DFT results

1. orthorhombic Mg3PdAu in #63: PBEsol mean atomic volume 17 Å³ per atom
2. monoclinic Ba3Au2Ge4 in #12: r2SCAN mean atomic volume 28 Å³ per atom